Calculated properties

vanadium nickel silicide VNiSi (F$\bar{4}$3m), (110) surface plane, 7.8 Å film by WC (remark: doubtful: it includes the strain energy of another functional's geometry) => E$_{surf}$ 2.30 J/m²
intermetallic AuCuSn$_2$ (Pnnm), (001) surface plane, 6.5 Å film by PET-MAD-S 1.6 (machine-learned potential) => E$_{surf}$ 0.84 J/m²
tetragonal CrB (I41/amd), (110) surface, 6.1 Å film by r2SCAN => E$_{surf}$ 3.02 J/m²
intermetallic FeCo$_2$Zn (P4/mmm), (110) surface plane, 6.1 Å film by PET-OMat-S (machine-learned potential) => E$_{surf}$ 2.03 J/m²
CHf$_4$N$_3$ (C2/m), (010) surface plane, 8.0 Å film by SevenNet-0 (machine-learned potential) => E$_{surf}$ 2.35 J/m²
MgHg2Zn3O6 (C2), (100) surface, 15.2 Å film by PBEsol => E$_{surf}$ 0.64 J/m²
vanadium tungsten nitride VWN$_2$ (Imm2), (100) surface plane, 7.0 Å film by r2SCAN => E$_{surf}$ 2.83 J/m²
intermetallic Li$_2$IrGa (F$\bar{4}$3m), (110) surface plane, 8.4 Å film by PBEsol => E$_{surf}$ 1.23 J/m²
GeSc2SeTe3 (Imm2), (010) surface, 8.6 Å film by MACE-MPA-0 (machine-learned potential) => E$_{surf}$ 0.24 J/m²
anti-NiAs-type NNb, (10$\bar{1}$0) surface plane, 10.1 Å film by r2SCAN => E$_{surf}$ 2.16 J/m²
2H delafossite CuGaO$_2$, (10$\bar{1}$0) surface plane, 5.2 Å film by PBE => E$_{surf}$ 0.59 J/m²
titanium indium nitride Ti$_2$InN$_3$ (P$\bar{3}$m1), (10$\bar{1}$0) surface plane, 5.3 Å film by PBE (remark: doubtful: it includes the strain energy of another functional's geometry) => E$_{surf}$ 1.22 J/m²
VCoNiSi3 (R3m), (11-20) surface, 5.7 Å film by PET-OMat-S (machine-learned potential) => E$_{surf}$ 1.93 J/m²
lutetium scandium nitride LuSc$_2$N$_3$ (Immm), (010) surface plane, 6.9 Å film by PBEsol (remark: doubtful: it includes the strain energy of another functional's geometry) => E$_{surf}$ 1.36 J/m²
MgZn2-type Re$_2$Y, (10$\bar{1}$0) surface plane, 4.7 Å film by PBE => E$_{surf}$ 2.09 J/m²
thortveitite-type In$_2$O$_7$Si$_2$, (110) surface plane, 15.7 Å film by SevenNet-l3i5+D3(BJ) (machine-learned potential) => E$_{surf}$ 1.04 J/m²
LaOS (Cmce), (110) surface plane, 5.4 Å film by SevenNet-l3i5 (machine-learned potential) => E$_{surf}$ 0.80 J/m²
iridium palladium silicide IrPdSi$_2$ (Pmn2$_1$), (100) surface plane, 3.5 Å film by r2SCAN (remark: doubtful: it includes the strain energy of another functional's geometry) => E$_{surf}$ 1.52 J/m²
intermetallic RuCu (R$\bar{3}$m), (10$\bar{1}$0) surface plane, 5.3 Å film by PET-OMAD-S (machine-learned potential) => E$_{surf}$ 2.35 J/m²
intermetallic Ta$_2$W$_3$ (Fmmm), (010) surface plane, 6.8 Å film by EAM (force field) => E$_{surf}$ 2.30 J/m²
CoCu3 (R-3m), (11-20) surface, 3.7 Å film by MEAM (force field) => E$_{surf}$ 1.56 J/m²
cubic H$_2$Ti, (110) surface plane, 7.7 Å film by AM05 (remark: doubtful: it includes the strain energy of another functional's geometry) => E$_{surf}$ 1.86 J/m²
intermetallic AlZr (P$\bar{6}$m2), (11$\bar{2}$0) surface plane, 9.2 Å film by EAM (force field) => E$_{surf}$ 1.31 J/m²
hexagonal CdTe, (10$\bar{1}$0) surface plane, 8.1 Å film by PBE => E$_{surf}$ 0.17 J/m²